Computed values

* silver aluminum oxide (space group No. 122): PET-OMAD-S (machine-learned potential) Debye temperature derived from elastic moduli 323.0 K
* CaScCu$_2$Sn$_2$ (space group No. 164): MACE-MPA-0 (machine-learned potential) volume 22 Å3/atom
* vacancy-ordered double perovskite cesium hexabromohafnate: r²SCAN volume 37 Å3/atom
* Zr$_6$Ti$_4$CuAg (space group No. 139): r²SCAN density of states within about 0.4 eV of the Fermi energy 1.081 states/eV per atom, ω$_{max}$(Γ) of the simulation cell 226.7 cm^-1, alloy formation enthalpy from the P4/mmm parent compounds Zr$_3$Ti$_2$Ag and Zr$_3$Ti$_2$Cu 13.55 meV atom⁻¹
* Zn3CoN (space group P4/mmm), +2% uniaxial strain along [001]: PBEsol total magnetic moment per atom 0.1 Bohr magnetons per atom
* SrCaCu$_2$As$_2$ (space group No. 164): r²SCAN (remark: without LO-TO splitting) top zone-centre optical mode 223 cm^-1
* Ta2NbWRu2 (space group Cmmm, No. 65), -3% uniaxial strain along [001]: r²SCAN volume 16 Å3/atom
* NbPt (space group Pmma), -1.6% uniaxial strain along [001]: r²SCAN frequency of the lowest Γ-point optical mode (negative values denote imaginary frequencies) 77.64 cm^-1
* MgH2 (space group Fm-3m): RPA@r2SCAN E − E$_{rutile}$ 131.8 meV atom⁻¹
* HfTi$_2$SnC$_4$ (space group No. 156): PBEsol volume 14 Å3/atom
* ZrTiN (space group Cmmm): vdW-DF volume 15 Å3/atom
* Ti$_2$Ir (space group No. 140), constrained to the Zr$_2$Ir lattice: HSE06 frequency of the lowest Γ-point optical mode (negative values denote imaginary frequencies) 84.33 cm^-1